First-principles data

[ωB97M-V//r²SCAN+rVV10] Ge(100)-(2×1):H,SH in which every dimer carries one SH and one H and every SH sits on the same side of the row, etch step (*Ge)2(*GeH)Ge(SH) + HF(g) + HF(g) → (*Ge)(*GeH)GeF(SH) + *GeH + HF(g) (HF breaking the Ge-Ge back bond, with a second HF as the proton's relay), at the site Ge, initially S at 2.26 Å and Ge at 2.45, 2.46, 2.50 Å, surface cell of 1.28 nm² (remark: r2SCAN+rVV10 missed its lab check on barriers): activation barrier (from the adsorbed state) = 1.71 eV, transition-state energy (relative to the separated reactants) = 0.78 eV, reverse barrier (from the adsorbed products) = 0.73 eV
[r²SCAN+rVV10] clean Y2O3(111) slab with the bixbyite structure, ligand transfer O* + Hhfac → O-H* + hfac*, which hands hfac to a top Y atom (originally bonded to 5 O), 1.94 nm² surface cell (remark: not checked against measurements; no saddle was found): activation barrier (from the start of the path) = 0.00 eV
[HSE06-D3(BJ)//r²SCAN+rVV10 with a ωB97M-V cluster correction] OH/H-terminated Si0.5Ge0.5(100) (OH on Si and H on Ge in each dimer, alternating sides of the row), etch step (*Ge)2(*GeH)Si(OH) + HF(g) + H2O(g) → (*Ge)(*GeH)SiF(OH) + *GeH + H2O(g) (HF breaking the Si-Ge back bond, with H2O as the proton's relay), central Si with r(Si–O) = 1.66 Å and r(Si–Ge) = 2.39, 2.39, 2.46 Å before reaction, scissile bond 2.39 Å, A_cell = 1.22 nm² (remark: r2SCAN+rVV10 missed its lab check on barriers; a lower path may exist; one random arrangement of the alloy): activation barrier (from the adsorbed state) = 1.86 eV, transition-state energy (relative to the separated reactants) = 0.72 eV, reverse barrier (from the adsorbed products) = 1.96 eV
[RPBE//r²SCAN+rVV10] clean rutile SnO2(110) surface, ligand transfer O* + COF2 → O-COF* + F*, which hands F to a top Sn atom (originally bonded to 5 O), 1.29 nm² surface cell (remark: not checked against measurements; a barrierless path may exist; a higher saddle may lie on the way; sensitive to the slab's thickness; the saddle covers only a later part of the step): activation barrier (from the adsorbed state) = 0.80 eV, transition-state energy (relative to the separated reactants) = 0.37 eV
[HSE06-D3(BJ)//r²SCAN+rVV10] LiF (100) surface, ligand transfer F* + Hhfac → hfac* + HF, which hands hfac to a top Li atom (originally bonded to 5 F), 1.18 nm² surface cell (remark: r2SCAN+rVV10 missed its lab check on barriers; a lower path may exist; no saddle was found; the barrier may be largely the molecule's release from another site; the product has a lower form): activation barrier (from the adsorbed state) = 1.75 eV
[rev-vdW-DF2//r²SCAN+rVV10] β-Si3N4(0001) surface with 6.0 NH2/nm² and 6.0 NH/nm², reaction N-Ta(NH2)2(NMe2)2* + NH3 → N-Ta(NH2)3(NMe2)* + HNMe2 (co-reactant's ligand exchange; following N-H* + Ta(NMe2)5 → N-Ta(NMe2)4* + HNMe2 and then N-Ta(NMe2)4* + NH3 → N-Ta(NH2)(NMe2)3* + HNMe2 and then N-Ta(NH2)(NMe2)3* + NH3 → N-Ta(NH2)2(NMe2)2* + HNMe2; the grafted Ta is bonded to one NH of the surface), 1.50 nm² supercell (remark: r2SCAN+rVV10 missed its lab check on barriers): activation barrier (from the adsorbed state) = 0.86 eV, transition-state energy (relative to the separated reactants) = 0.44 eV, reverse barrier (from the adsorbed products) = 0.24 eV
[rev-vdW-DF2//r²SCAN+rVV10] adsorbate-free TiN(100), reaction AlMe2Cl → AlMeCl* + Me* (dissociative adsorption), 1.16 nm² surface cell (remark: r2SCAN+rVV10 missed its lab check on barriers; its electronic state is in doubt): activation barrier (from the adsorbed state) = 1.81 eV, transition-state energy (relative to the separated reactants) = -0.23 eV, reverse barrier = 0.03 eV
[r²SCAN+rVV10] vitreous GeSe2, reaction Se-Se + CH3OH → Se-OCH3 + H-Se of one molecule with one Se-Se bond, typical homopolar bond of 2.34 Å, target Se with 1 Se and 1 Ge neighbours, departing Se with 1 Se and 1 Ge neighbours, making 98° with the bond (remark: barely checked against measurements; a learned potential made the glass; other bonds change too; probably about 0.2 eV too low, to judge by coupled cluster on molecules): activation barrier (from the molecule's lowest state beside the bond) = 2.31 eV
[ωB97M-V//r²SCAN+rVV10] AlN(10-10) fully covered by NH2 on the top Al sites and H on the top N sites, one per site, reaction N-H* + N-Ga(NH2)2* → (N)2Ga(NH2)* + NH3 (condensation; following N-H* + GaMe3 → N-GaMe2* + CH4 and then N-GaMe2* + NH3 → N-GaMe(NH2)* + CH4 and then N-GaMe(NH2)* + NH3 → N-Ga(NH2)2* + CH4; the grafted Ga is bonded to one N and one NH2 of the surface), 0.93 nm² surface cell (remark: not checked against measurements): activation barrier = 1.00 eV, reverse barrier (from the adsorbed products) = 0.51 eV, overall barrier (largest rise from any state to a later one, desorption included) = 1.96 eV
[r²SCAN+rVV10] (101) surface of α-cristobalite SiO2 with 4.9 F/nm², ligand transfer F* + Al(C2H5)3 → C2H5* + AlF(C2H5)2, which hands C2H5 to a top Si atom (originally bonded to 3 O and 1 F), 1.63 nm² surface cell (remark: this method missed its lab check on barriers; a higher saddle may lie on the way): activation barrier (from the adsorbed state) = 0.73 eV, transition-state energy (relative to the separated reactants) = 0.05 eV, reverse barrier (from the adsorbed products) = 1.49 eV, overall barrier (largest rise from any state to a later one, desorption included) = 0.73 eV
[r²SCAN on r²SCAN+rVV10 geometries] amorphous CaMgSi2O6, reaction Ca-O + NH3 → Ca-NH2 + H-O of one molecule with one Ca-O bond, at one 2.41 Å bond picked as typical, with the attacked Ca bonded to 7 O, and the leaving O to 1 Si and 3 Ca at angles of 98°, 101° and 161° to the bond (remark: barely checked against measurements; a learned potential made the glass; other bonds change too; probably about 0.2 eV too low, to judge by coupled cluster on molecules; the search is unsure in glasses with a metal; the attacked bond doesn't fully break): activation barrier (from the molecule's lowest state beside the bond) = 1.42 eV
[PBE0-D3(BJ) on r²SCAN+rVV10 geometries] glassy phosphosilicate network of composition Si32P4O74 with 0.125 P atoms per Si, reaction Si-O + H2S → Si-SH + H-O of one molecule with one Si-O bond, at the bond giving the lowest saddle point located (remark: barely checked against measurements; the glass is a bond-switching model; probably about 0.2 eV too low, to judge by coupled cluster on molecules): activation barrier (from the molecule's lowest state beside the bond) = 1.38 eV
[rev-vdW-DF2 on r²SCAN+rVV10 geometries] vitreous MgAl2O4, reaction Mg-O + HF → Mg-F + H-O of one molecule with one Mg-O bond, one scissile bond of 1.96 Å picked for a low-energy TS, attacked Mg centre bearing 5 O, departing O bearing 2 Al and 1 Mg at 109° and 133° to the scissile bond (remark: barely checked against measurements; a learned potential made the glass; other bonds change too; probably about 0.2 eV too low, to judge by coupled cluster on molecules; the search is unsure in glasses with a metal; includes the molecule's move from another atom, where it may react more easily; the attacked bond doesn't fully break): activation barrier (from the molecule's lowest state beside the bond) = 0.20 eV
[r²SCAN+rVV10] hydroxylated β-Ga2O3(010) surface (5.8 terminal OH nm⁻², 5.8 bridging OH nm⁻²), reaction O-ZnCl* + H2O → O-Zn(OH)* + HCl (co-reactant's ligand exchange; following O-H* + ZnCl2 → O-ZnCl* + HCl; the grafted Zn is bonded to one O and two OH of the surface), 1.37 nm² surface cell (remark: this method missed its lab check on barriers; the barrier may be largely the molecule's release from another site; the reference surface relaxed to a lower form): activation barrier (from the adsorbed state) = 1.53 eV, transition-state energy (relative to the separated reactants) = 0.65 eV, reverse barrier (from the adsorbed products) = 0.00 eV, overall barrier (largest rise from any state to a later one, desorption included) = 1.80 eV
[HSE06-D3(BJ)//r²SCAN+rVV10] clean GaAs(110), strained by −1.5% in its plane, reaction PH3(g) → PH2* + H* (dissociative adsorption; PH2 goes to the Ga atom and H to the As atom) at two bonded surface atoms (bare Ga and bare As), 1.31 nm² cell (remark: r2SCAN+rVV10 missed its lab check on barriers): activation barrier (from the adsorbed state) = 1.49 eV, transition-state energy (relative to the separated reactants) = 0.54 eV, reverse barrier = 1.20 eV
[rev-vdW-DF2//r²SCAN+rVV10] clean Cu(111), reaction C5H5* + H* → CpH (ligand's removal by adsorbed hydrogen; following CpH → C5H5* + H*), 0.88 nm² surface cell (remark: not checked against measurements): activation barrier = 1.03 eV, reverse barrier (from the adsorbed products) = 0.63 eV, overall barrier (largest rise from any state to a later one, desorption included) = 1.03 eV